formula	symmetry	case	theory	remark	result
Y$_{2}$ScN$_{3}$ (yttrium scandium nitride)	P$\bar{3}$m1, trigonal	(11$\bar{2}$0) face, 8.4 Å thick	r2SCAN+SOC	-	electron affinity (EA) 2.4 eV
Ru-Rh-Al compound RuRh$_{2}$Al$_{3}$	P4/mmm, tetragonal	Al-site Pb (8-fold site), 1 out of 12	r2SCAN meta-GGA	-	unit-cell edge length a 3.019 Å; c-axis lattice parameter 8.984 Å; mean distance between the dopant and its 8 nearest neighbours 2.672 Å; volume change per atom 3.387 %
La2GeI2	R-3m	sheet, 1 layer	r2SCAN+D3(BJ)	-	computed minimum direct energy gap 0.660 eV
CoPtSe4	-	Ga substituting for Co in a sheet, 1 in 6	DFT-LDA	doubtful: it includes the strain energy of another functional's geometry	substitutional energy -0.2 eV
PtPd$_{5}$GeSi$_{2}$	Amm2, orthorhombic	Pd-site Cu (site 3 of 3), 1 out of 20	HSE12s	-	N(E) within ~0.4 eV of E$_{F}$ 0.143 states/eV per atom
Ta4V4FeCo3	P422	-	MACE-MPA-0 (machine-learned potential)	-	atomic volume 14 Å3/atom
TiS$_{2}$ (titanium sulfide)	P4$_{2}$/mnm, tetragonal	-	DFT-LDA	-	N(E) within ~0.4 eV of E$_{F}$ 0.233 states/eV per atom
Hf-Zr-Mn compound Hf$_{6}$Zr$_{2}$Mn	P$\bar{6}$2m, hexagonal	Zr-site Y, 1 out of 6	DFT (PBEsol)	-	substitutional energy 0.5 eV
Ca4MgAg	P4/mmm	In substituting for Mg, 11.1% In	r2SCAN meta-GGA	-	unit-cell edge length a 3.787 Å; c-axis lattice parameter 13.73 Å; mean distance between the dopant and its 12 nearest neighbours 3.514 Å; volume change per atom -0.422 %
Cd$_{8}$STe$_{7}$	Amm2, orthorhombic	-	HSE06 hybrid DFT	-	computed largest energy gap near the Fermi level 1.379 eV; computed highest occupied to lowest unoccupied eigenvalue gap 1.379 eV
BaPdInSn2	I4mm	(100) surface, 7.3 Å film	r2SCAN+SOC	doubtful: it includes the strain energy of another functional's geometry	E$_{surf}$ 0.7 J/m2
In$_{2}$SeS	-	neutral In vacancy defect (next to 1 In, 2 S and 1 Se) in a sheet, supercell size: 32 atoms	r2SCAN meta-GGA	-	vertical height h between the lowest and highest atoms 5.594 Å; average outward breathing displacement of the defect's nearest neighbours -0.423 Å; largest host-atom relaxation distance 1.468 Å
double perovskite MoCoBa2O6	-	W on the Mo site, site fraction 1/4	HSE06 hybrid DFT	-	net spin magnetization integrated over the cell 12 μ_B; maximum local spin moment 2.743 μ_B
ZrSnS4	C2/c	sheet, 2 layers	HSE06+D3	-	computed minimum direct energy gap 2.037 eV; hole effective mass m$_{h}$* harmonically averaged over directions 0.675 mₑ
Ba-Al-Bi compound Ba$_{3}$Al$_{2}$Bi$_{4}$	C2/m, monoclinic	-	r2SCAN meta-GGA	-	ΔH$_{f}$ -0.7 eV/atom
Ta-Mo compound TaMo$_{2}$	P4/mmm, tetragonal	(110) face, 6.7 Å thick	DFT-LDA	doubtful: it includes the strain energy of another functional's geometry	E$_{surf}$ 3.3 J/m2
VNi14Ga	P4/mmm	neutral Ni vacancy (site 3 of 5), 32-atom cell, from the pure elements	N12	doubtful: it includes the strain energy of another functional's geometry	formation energy E$_{f}$ 2.0 eV
GeSi$_{5}$C$_{5}$Sn	P3, trigonal	C-site N (site 2 of 3), 1 out of 30	DFT (PBEsol)	-	substitutional energy 0.1 eV
Zr-Ti-Ni compound Zr$_{2}$Ti$_{3}$Ni$_{2}$	C2/m, monoclinic	-	r2SCAN meta-GGA	-	ΔH$_{f}$ -0.2 eV/atom
Sn$_{8}$Ge$_{7}$Si	P1, triclinic	Sn-site As (site 3 of 8), 1 out of 16	r2SCAN meta-GGA	-	substitutional energy 0.5 eV
Ge$_{2}$BiSbS$_{2}$Te$_{3}$	Cm, monoclinic	-	rev-vdW-DF2	-	crystallographic density D$_{x}$ 6.066 g cm⁻³; average distance from each atom to its closest neighbor 2.808 Å; unit-cell edge length a 34.42 Å; lattice parameter b 4.118 Å; c-axis lattice parameter 7.147 Å; interaxial angle β in the conventional cell 94.02 deg
galena (PbS)	-	Pb-site Re, 1 out of 16	DFT (PBEsol)	doubtful: the moment doesn't fit the electron count, so bands are partly filled on this k-mesh	net spin magnetization integrated over the cell 2.654 μ_B; maximum local spin moment 1.689 μ_B
V-Cu compound VCu$_{2}$	I4/mmm, tetragonal	(001) face, 11.3 Å thick	r2SCAN meta-GGA	-	E$_{surf}$ 1.9 J/m2
Sn3TeO4Br2	Amm2	-	DFT (PBEsol)	-	ΔH$_{f}$ -1.2 eV/atom
SnGeSi$_{4}$	P3m1, trigonal	neutral Si vacancy defect (site 7 of 8), 36-atom supercell, referenced to the pure elements	PET-OMat-S (machine-learned potential)	-	formation energy E$_{f}$ 1.1 eV
YbCuBi	P63mc	(10-10) surface, 15.9 Å film	rev-vdW-DF2	4f levels left out	computed band gap E$_{g}$ 0.0 eV
SrRuIrSi$_{2}$ (strontium ruthenium iridium silicide)	I$\bar{4}$m2, tetragonal	-	MACE-MPA-0 (machine-learned potential)	-	VRH shear modulus G 68.47 GPa; polycrystalline Young's modulus (Hill) 163.6 GPa; C11 224.7 GPa; C12 91.59 GPa; C13 40.81 GPa; C33 98.11 GPa
Cu$_{2}$C$_{3}$S$_{3}$	P$\bar{1}$, triclinic	Cu-site Be (site 2 of 3), 1 out of 8	DFT (PBEsol)	-	N(E) within ~0.4 eV of E$_{F}$ 0.221 states/eV per atom
Cd$_{2}$HgS$_{2}$Te	I$\bar{4}$m2, tetragonal	(100) face, 4.3 Å thick	SevenNet-l3i5 (machine-learned potential)	-	E$_{surf}$ 0.2 J/m2
Au-Ag-Cu-In compound Au$_{2}$AgCuIn	R3m, rhombohedral	(11$\bar{2}$0) face, 7.4 Å thick	r2SCAN meta-GGA	doubtful	N(E) within ~0.2 eV of E$_{F}$ 0.339 states/eV per atom
Hf3SSeTe4	P3m1	neutral hafnium vacancy (next to 3 S), 36-atom simulation cell, with respect to the elemental phases	r2SCAN+D3(BJ)	doubtful: the cell, or its vacuum, may be too small for this result	formation energy E$_{f}$ 5.1 eV
Ni-Sn compound Ni$_{5}$Sn	Cmmm, orthorhombic	(100) face, 3.7 Å thick	HSE06 hybrid DFT	doubtful: it includes the strain energy of another functional's geometry	E$_{surf}$ 1.3 J/m2